Computed values

Compound; Space group; System; Functional; Result
BeGePAs; No. 24; -; PBEsol; computed minimum direct band gap 0.986 eV
YPt2Ga3; P6/mmm; -; HSE06; density of states within about 0.2 eV of the Fermi energy 0.290 states/eV per atom
Cu4W; No. 139; -; r2SCAN; c-axis resistivity–mean free path product 18.37 10⁻¹⁶ Ω m²
ScInAlN3; P3m1; -; LDA (VWN); average electron effective mass 0.52 m_e
AlB3As4; No. 160; at 8 GPa; HSE06; computed minimum direct band gap 1.756 eV
Y4GaPS2; P2/m; -; PET-OMat-S (machine-learned potential); formation enthalpy -1.6 eV per atom
PdTa2; No. 129; sheared by +2.25% between the [001] and [100] axes; r2SCAN+D3(BJ); "density of states within about 0.2 eV of the Fermi energy 0.771 states/eV per atom; strain energy 2.488 meV per atom; τ 2.133 GPa"
Al3ScGeO8; No. 8; -; PBEsol; average electron effective mass 0.62 m_e